Calculated properties

| Formula | Space group | Case | Functional | Calculated widest gap near the Fermi level [eV] | Calculated gap between filled and empty levels [eV] |
|---|---|---|---|---|---|
| K2CuP | Cmcm | neutral interstitial copper, 32-atom cell | HSE06 | 1.824 | 0.000 |